DFT results

Compound	Space group	System	Functional	Remark	Result
GeSiO4	P2221	neutral O-site vacancy (V_O) (next to 2 Si), 24-atom host supercell	HSE06	-	average outward displacement of the defect's nearest neighbors -0.235 Å; maximum host-atom displacement 0.544 Å
Sc4Pt2AgCu	R-3m	neutral Cu vacancy, 32-atom cell	r2SCAN	-	average outward displacement of the defect's nearest neighbors -0.030 Å; maximum host-atom displacement 0.052 Å
Hf4CuGaC2	P-6m2	neutral Ga-on-Hf antisite defect (Ga_Hf) (site 2 of 2), 32-atom host supercell	r2SCAN	-	average outward displacement of the defect's nearest neighbors 0.036 Å; maximum host-atom displacement 0.389 Å
Sn5Ge6C	Cm	neutral Sn-on-Ge antisite (site 5 of 6), 36-atom cell	r2SCAN	-	average outward displacement of the defect's nearest neighbors 0.124 Å; maximum host-atom displacement 0.134 Å
HfTiIr4Zn2	P4/mmm	neutral Hf-site vacancy (V_Hf), 32-atom host supercell	r2SCAN	-	average outward displacement of the defect's nearest neighbors -0.063 Å; maximum host-atom displacement 0.063 Å
Si7C3	I-4m2	neutral Si-site vacancy (V_Si) (site 2 of 4), 50-atom host supercell	r2SCAN	-	average outward displacement of the defect's nearest neighbors -0.344 Å; maximum host-atom displacement 0.482 Å
PdHF6	C2/m	neutral F-site vacancy (V_F) (2-fold site), 32-atom host supercell	r²SCAN+D3(BJ)	-	average outward displacement of the defect's nearest neighbors 0.603 Å; maximum host-atom displacement 0.952 Å
NbCo4Ag	F-43m	neutral Ag-site vacancy (V_Ag), 24-atom host supercell	r2SCAN	-	average outward displacement of the defect's nearest neighbors -0.032 Å; maximum host-atom displacement 0.052 Å
Cd8S4SeTe3	P1	neutral Cd-site vacancy (V_Cd) (site 8 of 8), 32-atom host supercell	r2SCAN	-	average outward displacement of the defect's nearest neighbors 0.026 Å; maximum host-atom displacement 0.195 Å
Cd2Hg2SSe3	P3m1	neutral Se vacancy (site 2 of 3), 32-atom cell	r2SCAN	-	average outward displacement of the defect's nearest neighbors -0.399 Å; maximum host-atom displacement 1.034 Å
PdNb2Se6	C2/m	neutral Pd-on-Se antisite defect (Pd_Se) (site 1 of 3), 45-atom host supercell	r²SCAN+D3(BJ)	-	average outward displacement of the defect's nearest neighbors 0.035 Å; maximum host-atom displacement 0.084 Å
Sr3Cr2O8	C2	neutral Sr-site vacancy (V_Sr) (8-fold site), 26-atom host supercell	r2SCAN	doubtful: the cell, or its vacuum, may be too small for this result	average outward displacement of the defect's nearest neighbors 0.125 Å
HgZn2Te3	Cm	neutral Te-site vacancy (V_Te) (site 4 of 6), 36-atom host supercell	r2SCAN	-	average outward displacement of the defect's nearest neighbors -0.015 Å; maximum host-atom displacement 1.505 Å
Ti2Co3Al3	P4mm	neutral Al-site vacancy (V_Al) (12-fold site), 32-atom host supercell	r2SCAN	-	average outward displacement of the defect's nearest neighbors -0.018 Å; maximum host-atom displacement 0.124 Å
YZr3N4	Pm-3m	neutral N-site vacancy (V_N) (next to 6 Zr), 32-atom host supercell	r2SCAN	-	average outward displacement of the defect's nearest neighbors 0.079 Å; maximum host-atom displacement 0.079 Å
WTiSiGe3	C2	neutral Ge-site vacancy (V_Ge) (next to 7 Ge, 2 Si, 2 Ti and 3 W), 36-atom host supercell	r2SCAN	-	average outward displacement of the defect's nearest neighbors -0.062 Å; maximum host-atom displacement 0.239 Å
Ti4N3	I4/mmm	neutral N-site vacancy (V_N) (site 1 of 2), 35-atom host supercell	r2SCAN	-	average outward displacement of the defect's nearest neighbors 0.030 Å; maximum host-atom displacement 0.035 Å
ScPtPdZn	I-4m2	neutral Pt-site vacancy (V_Pt), 32-atom host supercell	r2SCAN	-	average outward displacement of the defect's nearest neighbors -0.010 Å; maximum host-atom displacement 0.091 Å
Pt4Ni3Cu9	Amm2	neutral Pt vacancy (next to 10 Cu and 2 Ni), 32-atom cell	r2SCAN	-	average outward displacement of the defect's nearest neighbors -0.048 Å; maximum host-atom displacement 0.071 Å
TiNb2Ge6	C222	neutral Ge-site vacancy (V_Ge) (next to 5 Ge, 2 Nb and 3 Ti), 36-atom host supercell	r2SCAN	-	average outward displacement of the defect's nearest neighbors -0.040 Å; maximum host-atom displacement 0.265 Å
Sc2Rh5ZnB2	P4/mbm	neutral Rh-on-Zn antisite, 40-atom cell	r2SCAN	-	average outward displacement of the defect's nearest neighbors 0.000 Å; maximum host-atom displacement 0.071 Å
RbLi2YCl6	R-3	neutral Cl-site vacancy (V_Cl), 40-atom host supercell	r2SCAN	-	average outward displacement of the defect's nearest neighbors 0.038 Å; maximum host-atom displacement 0.179 Å
ZrPd6Zn	P4/mmm	neutral Pd vacancy (site 2 of 2), 32-atom cell	r2SCAN	-	average outward displacement of the defect's nearest neighbors -0.043 Å; maximum host-atom displacement 0.064 Å
YSc3In2N6	P3m1	neutral Y-on-In antisite defect (Y_In) (site 1 of 2), 48-atom host supercell	r2SCAN	-	average outward displacement of the defect's nearest neighbors 0.038 Å; maximum host-atom displacement 0.061 Å